Simulation summary

Calculations on a (100)-oriented surface of K5Sr2As3 [I4/mmm, no. 139] (10.8 Å slab) with PBE+D3(BJ) yield an electron affinity of 1.6 eV.
Calculations on the (110) surface of LiAg2Cd [Fm-3m] (4.6 Å film) with PBE (remark: doubtful) yield a density of states within about 0.2 eV of the Fermi level of 0.370 states/eV per atom.